First-principles data

| Compound | Space group | Method | CBM effective mass [m_0] |
|---|---|---|---|
| Ag2O3 | Fdd2 | DFT-r2SCAN | 0.87 |
| Cs2HgRb2Sb2 | No. 166 | HLE16 | 0.51 |